DFT results

Within r2SCAN+D3(BJ), the (11-20) Al4P2AsSb surface in R3m, no. 160 (10.1-Å-thick slab) is found to have an EA of 4.5 eV.
Within LDA, NiSi in Pmmn (remark: doubtful: it includes the strain energy of another functional's geometry) is found to have an enthalpy of formation of -0.5 eV/atom. Measurements on NiSi (Pnma) find a formation enthalpy of -21.41 kcal/mol (298 K).
C_N (site 1 of 2) in β-silicon nitride (1/16 substitution) was studied in AM05 (remark: doubtful: the moment doesn't fit the electron count, so bands are partly filled on this k-mesh), where its total magnetic moment per cell equals 0.501 Bohr magnetons and its maximum spin magnetic moment on a single atom equals 0.261 Bohr magnetons.
the (010) TiNiAl4 surface in Amm2, no. 38 (3.9-Å-thick slab) was studied in PBEsol, where its WF equals 4.3 eV.